At the r²SCAN+rVV10 level, ordered Mg0.8Hg0.2S (space group R3m) shows a formation energy from the elements of -1.3 eV atom⁻¹. According to r2SCAN, Zn2Cu6Ge(210) (space group P-1) has a vacuum work function of 4.8 eV. At the r²SCANh level, Sc3YO6 (space group P21/m) shows a cell volume per atom of 11 Å³/atom. According to r²SCAN+rVV10, Tl2Ag2GeTe4 (space group P2/c) has a cell volume per atom of 30 Å³/atom. At the r2SCAN level, ZnPtSr (space group Pnma) shows a magnetic moment per atom of 0.0 μB per atom. At the r²SCAN+rVV10 level, Sb2TeSe2(201) (space group C2/m) shows an E_surf of 0.2 J/m^2. At the r2SCAN level, BaSrZn (space group P4/nmm) shows a ρ(300 K) for 8 nm × 8 nm wire (r2SCAN, SOC-corrected where applicable) of 49.1 μΩ·cm, a τ_Drude (300 K, r2SCAN, SOC-corrected where applicable) of 10.9 fs, a ρph(77 K) from Ziman's formula (r2SCAN, with any SOC correction) of 9.43 μΩ·cm, a plasma frequency (r2SCAN, with any SOC correction) of 3.26 eV, a temperature coefficient of the phonon-limited resistivity at room temperature (r2SCAN, with any spin-orbit correction) of 0.340 % per K and an electrical resistivity anisotropy ratio (max/min) of 1.76. At the Meep, on r²SCAN level, Fe5Ti3P4 (space group Pm) shows a wire grid polarizer contrast ratio at 365 nm of 28.1 dB and a wire-grid transmittance T at λ = 365 nm of 65 %. According to r²SCAN, for the best-conducting or the mean polarisation, Sn9Mg2O13 (space group C2/m) has an interband onset energy (interband ε₂ = 1, best-conducting or average polarisation) of 1.25 eV. At the r2SCAN level, Cu2BeGeSe4 (space group I-42m) shows a theoretical Kane energy parameter of the lowest vertical band-to-band transition of 1.87 eV. At the DD-r²SCANH with spin-orbit coupling level, InGeSe3 (space group P-31m) shows a theoretical energy band gap of 1.8 eV. At the HSE06 level, Al2Ca3O6 (space group R-3m) shows a theoretical smallest valence-to-conduction band separation at the same k-point of 4.77 eV, a D_calc of 2.96 g cm⁻³ and a formation energy ΔEcp relative to the most competing phases of 89 meV per atom. As measured, Al2Ca3O6 (Pa-3) has a density of 3.04 g/cm³ (293 K). At the Meep, on r²SCAN+D4 level, Hg2Tb (space group P6/mmm) shows a wire grid polarizer contrast ratio at 365 nm of 30.5 dB and a wire-grid transmittance T at λ = 365 nm of 66 %. At the Boltzmann equation in r²SCAN level, ZnGeAsP (space group I212121) shows a relative coherence contribution to the lattice thermal conductivity at room temperature (BTE, r2SCAN) of 0.43 %, a max-to-min anisotropy ratio of the phonon thermal conductivity at room temperature from r²SCAN BTE calculations of 1.05, a r2SCAN BTE phonon thermal conductivity κph in the direction of poorest heat conduction at room temperature of 22.28 W/(m K), a r2SCAN BTE mode-averaged phonon linewidth normalized by frequency at room temperature of 0.74 % and a BTE-calculated mean phonon thermal conductivity κph at room temperature using the r²SCAN functional of 22.66 W/(m K). According to r2SCAN, PtLuSi(210) (space group Pnma) has an E_surf of 1.6 J/m^2. At the r²SCANh level, Zn5TeSe4 (space group I-4) shows a cell volume per atom of 24 Å³/atom.